Computed values

We ran r2SCAN on Sc<sub>2</sub>TiN<sub>3</sub> (I4/mmm) and found that its ratio of the second-greatest to the greatest of the three principal plasma energies is 1, its mean ε2 of the transitions between bands from 800 to 2500 nm is 0.8, its mean absorption of a small sphere in water from 700 to 1350 nm is 24.3 μm² per μm³ and its mean absorption of a small sphere in water from 400 to 700 nm is 9.2 μm² per μm³.